When tetragonal Ge2OSc4 in I4/mmm, #139 is calculated with r²SCAN, the reflectivity (450 nm) is 41 %, the reflectivity (550 nm) is 46 %, the reflectivity (633 nm) is 42 % and the reflectivity (650 nm) is 42 %.
When hexagonal AuIrRhZn3Zr3 in P-6, #174 is calculated with r²SCAN, the Drude plasma frequency is 2.89 eV, the rms Fermi velocity ⟨v_F²⟩^(1/2) is 3.38 ×10⁵ m/s, the ρ0 × λ is 22.5 ×10⁻¹⁶ Ω m², the minimum plasma frequency is 2.48 eV, the max. plasma freq. is 3.57 eV and the resistivity–mean free path product along the best axis is 15.9 ×10⁻¹⁶ Ω m².